Computed values

| Crystal | Symmetry | Theory | Result |
|---|---|---|---|
| C49 TiSi2 | Cmcm | r2SCAN meta-GGA | second-order elastic constant C44 130 GPa; second-order elastic constant C55 143 GPa; second-order elastic constant C66 120 GPa |
| C6H8CuIN2 | P21/c | r2SCAN+rVV10 | second-order elastic constant C11 95.0 GPa; second-order elastic constant C12 13.3 GPa; second-order elastic constant C13 8.3 GPa; second-order elastic constant C22 21.6 GPa; second-order elastic constant C23 10.4 GPa; second-order elastic constant C33 26.3 GPa |
| InKGe2O6 | C2/c | r2SCAN meta-GGA | second-order elastic constant C46 -2.4 GPa |
| RuMnTaTi | P4mm | r2SCAN meta-GGA | second-order elastic constant C11 472 GPa; second-order elastic constant C12 119 GPa; second-order elastic constant C13 122 GPa; second-order elastic constant C33 466 GPa; second-order elastic constant C44 91.0 GPa; second-order elastic constant C66 98.5 GPa |